With ωB97X-D3(BJ), we obtain for gaseous TaCl3Br2 (name: dibromotrichlorotantalum) a shortest Ta–Cl bond length (central atom to ligand) of 2.267 Å, a longest Ta–Cl distance from the central atom to a ligand of 2.310 Å, a distance from central Ta to ligand Br of 2.415 Å, an angle between two Ta–Br bonds of 119 degrees, a minimum Br-Ta-Cl angle of 90 degrees and a max. bond angle Br-Ta-Cl of 120 degrees.

With PBE0-D3(BJ), we obtain for gaseous TaCl4(OEt) a shortest center-to-ligand Ta-Cl distance of 2.289 Å, a largest Ta-Cl separation between central Ta and a ligand Cl of 2.345 Å, a r(Ta-O) between the central atom and the ligand of 1.816 Å, an IAO partial charge of the central Ta atom of 1.44 e and a q(Ta) of the central atom from Bader analysis of 2.71 e.